Compound; Case; Method; Remark; Result
amorphous SiO2 with a surface OH density of 4.1 nm⁻²; "reaction O-H* + O-Zr(NEt2)3* → (O)2Zr(NEt2)2* + HNEt2 (later ligand exchange; following O-H* + Zr(NEt2)4 → O-Zr(NEt2)3* + HNEt2; the grafted Zr is bonded to one O of the surface), computational cell spanning 1.45 nm^2"; HSE06-D3(BJ)//r2SCAN+rVV10; "may be largely strain; one patch of a glass that a learned potential made"; "calculated gap between the highest occupied and lowest unoccupied levels of the reacted thin slab (surface states included, any gaseous product removed) 4.78 eV; position of the slab's highest filled level on the vacuum scale following the reaction and release of any volatile product -5.99 eV; E_LUMO of the reacted slab vs. vacuum (any gas-phase product removed) -1.21 eV"
Si(100)-(2×1), with one H on each dimer atom; "etch step (*Si)SiI3 → *SiI + SiI2(g) (SiI2 leaving; once the site has reacted with 2 HI), 1.18 nm² cell"; HSE06-D3(BJ)//r2SCAN+rVV10; "its k-points omit Γ, so the gap may be too wide; may include the relief of strain in an etched pit"; "calculated electronic band gap of the thin slab model at the end of the step, including surface states, with any evolved gas removed 2.27 eV; highest occupied orbital energy ε_HOMO of the slab relative to E_vac (post-step, any volatile product removed) -5.66 eV; E_LUMO − E_vac of the slab (after the step, any gaseous product desorbed) -3.38 eV"